First-principles data

The recoil ejection of SiF from the surface of initially bare Si(100), with buckled dimers (p(2×2)), then modified (added F: 1.7 per nm²) (kick along the outward normal to the group SiF as a whole, which has 3 Si-Si bonds to the surface and whose Si lies 1.51 Å below the highest atom, 1.18 nm² cell at 0 K) was studied in r2SCAN, where its mean length of its Si-Si bonds to the surface (before the kick) equals 2.37 Å, its Si-F bond length within the group (before the kick) equals 1.62 Å and its pre-recoil total Bader charge of the fragment equals 0.00 e.